First-principles data

YHOSe (space group P2_1/m), (100) surface plane, film thickness 15.4 Å by r2SCAN+D3(BJ)-ATM -> electron affinity χ 2.86 eV
RhBr3 (space group C2/m), isolated sheet, 4-layer-thick film by HISS -> electron affinity χ 4.29 eV
Sc2InAl2N5 (space group Imm2), (010) surface plane, film thickness 6.6 Å by r2SCAN+D3(BJ)-ATM -> electron affinity χ 2.28 eV
CdHgSSe (space group Pmn2_1), (100) surface plane, film thickness 4.2 Å by r2SCAN -> electron affinity χ 3.91 eV
beta-SrCN2 (space group R-3m), (10-10) surface plane, film thickness 4.6 Å by r2SCAN+SOC -> electron affinity χ 1.89 eV
Al2Si2O7 (space group P2_1/c), (010) surface plane, film thickness 9.3 Å by r2SCAN -> electron affinity χ 3.26 eV
Mg2CdS2Se (space group Cmc2_1), (010) surface plane, film thickness 3.6 Å by MS0 -> electron affinity χ 2.78 eV
KBiSeTe (space group R3m), (11-20) surface, 4.4 Å film by r2SCAN+D4 -> electron affinity χ 2.55 eV
FrNaH2 (space group P4/nmm), (100) surface plane, film thickness 18.0 Å by PBEsol -> electron affinity χ 1.19 eV
BeZnS2 (space group Cm), (010) surface plane, film thickness 3.6 Å by r2SCAN -> electron affinity χ 2.47 eV
La2GeI2 (space group R-3m), isolated sheet, 3-layer-thick film by LDA -> electron affinity χ 4.75 eV
CuZnGaSe3 (space group Cm), (010) surface plane, film thickness 4.0 Å by HISS -> electron affinity χ 3.15 eV
Fr2MoOCl5 (space group I4mm), (100) surface plane, film thickness 7.3 Å by PBEsol -> electron affinity χ 4.50 eV
CuB2C8N8 (space group C2/m), isolated sheet, 2-layer-thick film by SOGGA -> electron affinity χ 7.99 eV
RbHg2InTe4 (space group I222), (010) surface plane, film thickness 8.8 Å by rev-vdW-DF2 -> electron affinity χ 3.72 eV
wurtzite LiBr, (10-10) surface plane, film thickness 14.3 Å by HSE06 -> electron affinity χ 1.85 eV